First-principles data

formula, space group, system, functional, remark, result
NbCo2Ir, No. 123, -, r2SCAN meta-GGA, -, principal EFG component Vzz at the Ir site -5.43 ×10²¹ V/m²; ηQ(Ir) 0.00; unsigned quadrupole coupling constant (QCC) of Ir 107 MHz; highest Ir NQR frequency 53.6 MHz
Wadsley–Roth Nb9O21(PO4), No. 82, "manganese on the niobium site, at (x, y, z) = (0.11, 0.22, -0.01), Wyckoff 8g", r2SCAN with HSE06 band edges, "further charges may be stable; By its imaginary polar vibration the perfect crystal would distort at 0 K, and these numbers are for the undistorted form", classical hole capture barrier (q = -2) 0.46 eV; PL band maximum ħω_max for radiative capture of a VBM hole in charge state -2 1.40 eV
LaPd2B2C, No. 139, -, r2SCAN meta-GGA, -, visible light transmittance of a 10 nm film 39 %
LaMg3As3, No. 194, p-type transport, r2SCAN with spin–orbit coupling, "The undoped crystal's own electrons and holes change the coefficient by 10 μV/K or more up to 10¹⁸ per cm³ at 900 K, and the second set's often at heavier doping and lower temperature too. Those values hang on the gap, and on giving electrons and holes the same relaxation time. r2SCAN usually makes a gap too narrow. HSE06 gives these bands a gap of 1.20 eV", (PF/τ)_max (300 K) 5.1 ×10¹⁰ W/(m K² s); (PF/τ)_max (600 K) 16 ×10¹⁰ W/(m K² s); (PF/τ)_max (900 K) 33 ×10¹⁰ W/(m K² s)
Fe2CoRhP2, No. 26, -, r2SCAN with spin–orbit coupling, -, magneto-crystalline anisotropy energy density K_MCA 0.26 MJ/m³; anisotropy energy E_ani 0.055 meV per magnetic atom; magnetocrystalline anisotropy field μ₀H_A 0.98 T; magnetic hardness parameter √(K/(μ₀M_s²)) 0.87; BH_max limit 85 kJ/m³
MgFeGa, No. 129, -, r2SCAN with spin–orbit coupling, -, Fe orbital moment for magnetization along the c axis 0.056 μ_B; Ga orbital moment for magnetization along the c axis 0.000 μ_B; Fe orbital magnetic moment (spin quantization axis along a) 0.070 μ_B; Ga orbital magnetic moment (spin quantization axis along a) -0.003 μ_B
TaIr3In2, No. 123, -, r2SCAN meta-GGA, -, principal EFG component Vzz at the Ta site 3.17 ×10²¹ V/m²; unsigned quadrupole coupling constant (QCC) of Ta 243 MHz; highest Ta NQR frequency 52.0 MHz
ordered ZnSe0.5S0.5, No. 160, native selenium interstitial, r2SCAN with HSE06 band edges, -, "zero-phonon line for electron capture in charge state +1 2.34 eV; structural relaxation energy after a defect of charge +1 captures an electron 0.34 eV; mean phonon energy of the q → q − 1 electron-capture transition with q = +1 28 meV; Eem (radiative e⁻ capture, initial charge +1) 2.00 eV; emission FWHM at 300 K for electron capture in charge state +1 0.33 eV"
wurtzite silicon carbide, -, -, r2SCAN meta-GGA, signs depend on the cell's orientation, second-harmonic generation coefficient d31 -5.37 pm/V; second-harmonic generation coefficient d33 3.75 pm/V
SrIr4In2Ge4, No. 121, -, r2SCAN meta-GGA, -, principal EFG component Vzz at the Ir site -16.0 ×10²¹ V/m²; ηQ(Ir) 0.11
ScTi5, No. 15, -, r2SCAN meta-GGA, -, magnon bandwidth W 251 meV; minimum magnon velocity v_min 21 km s⁻¹
Y3C2, No. 164, -, r2SCAN+rVV10, -, "plasma energy 0.65 eV; vF,rms 1.59 ×10⁵ m/s; product of resistivity and mean free path 202 ×10⁻¹⁶ Ω m²; minimum unscreened plasma frequency 0.51 eV; Drude plasma energy (maximum over directions) 0.70 eV; resistivity–mean free path product along the best axis 174 ×10⁻¹⁶ Ω m²"
Ba7CaIr2O12, R32, -, r2SCAN meta-GGA, -, unsigned quadrupole coupling constant (QCC) of Ir 558 MHz; highest Ir NQR frequency 285 MHz
SrNiN, No. 123, -, r2SCAN meta-GGA, -, ρλ along the worst axis 265 ×10⁻¹⁶ Ω m²
Sr2CaMg2, P21/m, -, r2SCAN meta-GGA, -, Sr 4d PDOS at EF (states/eV/Sr atom) 0.86; Ca 3d PDOS at EF (states/eV/Ca atom) 0.67
FePdPt2, No. 123, -, r2SCAN meta-GGA, -, principal EFG component Vzz at the Pt site 5.52 ×10²¹ V/m²; ηQ(Pt) 0.00
Ba3SbO6, No. 148, -, r2SCAN meta-GGA, -, spin-wave exchange stiffness D 518 meV Å²; exchange stiffness A 1.2 pJ/m
Fm-3m PbSe(110) on Ia-3d Gd3Ga5O12(110), -, -, r2SCAN+rVV10 with HSE06 band edges, 4f levels left out; this method missed its lab check, conduction band offset Ec(film) − Ec(substrate) -2.16 eV
spinel ZnFe2O4, Fd-3m, -, r2SCANh, in its own antiferromagnetic order, net spin moment 0.00 Bohr magnetons per atom
chromium nitride, No. 87, -, r2SCAN with spin–orbit coupling, -, magneto-crystalline anisotropy energy density K_MCA 0.16 MJ/m³; anisotropy energy E_ani 0.024 meV per magnetic atom
RuIrSi2, Cm, -, r2SCAN meta-GGA, -, unsigned quadrupole coupling constant (QCC) of Ir 354 MHz; highest Ir NQR frequency 203 MHz
TaNiP2, Pnma, -, r2SCAN with spin–orbit coupling, "The undoped crystal's own electrons and holes change the coefficient by 10 μV/K or more up to 10²¹ per cm³ at 300 K, up to 10²¹ at 600 K and up to 10²¹ at 900 K, and the second set's often at heavier doping and lower temperature too. Those values hang on the overlap, and on giving electrons and holes the same relaxation time. r2SCAN can close a real gap", intrinsic Seebeck coefficient along the c axis at 900 K 5 μV K⁻¹
MnRh4, I4/m, -, r2SCAN with spin–orbit coupling, -, magneto-crystalline anisotropy energy density K_MCA -0.26 MJ/m³; anisotropy energy E_ani -0.11 meV per magnetic atom
Ba5Bi3, No. 193, -, r2SCAN+rVV10, -, E_hull 0.0 meV atom⁻¹; cohesive energy 3.50 eV per atom; ΔEf with SOC -1.141 eV per atom
LaYAu2, No. 123, -, r2SCAN meta-GGA, -, principal EFG component Vzz at the Au site 13.3 ×10²¹ V/m²; ηQ(Au) 0.96; unsigned quadrupole coupling constant (QCC) of Au 175 MHz; highest Au NQR frequency 100 MHz
YbRuIrGe2, No. 119, -, r2SCAN meta-GGA, -, unsigned quadrupole coupling constant (QCC) of Ir 237 MHz; highest Ir NQR frequency 118 MHz
AgCuCdSnSe4, I-4, -, HSE06 with spin–orbit coupling, -, 300 K thermoelectric power (TEP) without doping -719 μV K⁻¹; 600 K thermoelectric power (TEP) without doping -360 μV K⁻¹; 900 K thermoelectric power (TEP) without doping -232 μV K⁻¹
YMnRhGe2, No. 119, -, r2SCAN with spin–orbit coupling, -, μ_orb of Mn (spins ∥ [1 0 −0.30]) 0.021 μ_B; Mn orbital magnetic moment (spin quantization axis along b) 0.019 μ_B
CoNi15Zn4, No. 123, -, r2SCAN with spin–orbit coupling, -, magneto-crystalline anisotropy energy density K_MCA 0.23 MJ/m³; anisotropy energy E_ani 0.019 meV per magnetic atom; magnetocrystalline anisotropy field μ₀H_A 1.1 T; magnetic hardness parameter √(K/(μ₀M_s²)) 1.00
Ni2In on InAlAs2(001), -, -, r2SCAN meta-GGA, -, specific interfacial energy 0.59 J m⁻²
YZnGe, No. 194, -, r2SCAN with spin–orbit coupling, "The undoped crystal's own electrons and holes change the coefficient by 10 μV/K or more up to 10²¹ per cm³ at 300 K, up to 10²¹ at 600 K and up to 10²¹ at 900 K, and the second set's often at heavier doping and lower temperature too. Those values, of which some even have their sign reversed, hang on the overlap, and on giving electrons and holes the same relaxation time. r2SCAN can close a real gap. HSE06 gives these bands no gap", intrinsic Seebeck coefficient along the c axis at 300 K 0 μV K⁻¹; intrinsic Seebeck coefficient along the c axis at 600 K 4 μV K⁻¹; intrinsic Seebeck coefficient along the c axis at 900 K 9 μV K⁻¹
LaCuFeO4(O2), No. 1, -, r2SCAN+U, -, u_rms(La) along a at 298 K 0.082 Å; rms displacement of La along the b axis at 298 K 0.102 Å; root-mean-square displacement of lanthanum along the c axis at 298 K 0.081 Å; u_rms(Cu) along a at 298 K 0.107 Å; rms displacement of Cu along the b axis at 298 K 0.097 Å; root-mean-square displacement of copper along the c axis at 298 K 0.091 Å